Calculated properties

1. tetragonal Ag3SiTe4 (space group #121), (100) slab, 9.2 Å film: DFT-r2SCAN (remark: doubtful: the cells may differ in a second way, such as a distortion that only some of them made, so their differences needn't come from the stated change) work function 4.53 eV
2. orthorhombic Zn3PtCa (space group #63), (110) slab, 10.3 Å film: DFT-PBEsol work function 4.06 eV
3. alpha-IrV (space group #65), (100) slab, 11.5 Å film: DFT (LDA) work function 4.89 eV
4. tetragonal InZnAg2 (space group #139), (100) slab, 4.1 Å film: DFT-r2SCAN (remark: doubtful) work function 3.96 eV
5. ReWS4, atomically thin sheet: DFT (LDA) work function 4.34 eV
6. SrLa4Pt4, (100) film, about 10 Å thick (on the ordered crystal's own axes), with Sc for the outermost La: v2-sregTM work function 3.33 eV
7. triclinic Zr4HfN (space group #2), (110) slab, 3.7 Å film: HSE03 work function 3.41 eV
8. hexagonal Ag6LaSr2 (space group #191), (10-10) slab, 21.3 Å film: DFT-HSE06 work function 3.10 eV